We ran r2SCAN meta-GGA on sigma-9 (114)[1$\bar{1}$0] symmetric tilt grain boundary in bcc Mo containing Ar (Mo substitutional site, 2.1 Å off the boundary plane, 1 solute/0.84 nm²) (remark: this method missed its lab check) and found that its segregation energy from substitutional solution in bulk molybdenum (negative when the solute is bound) is -2.30 eV.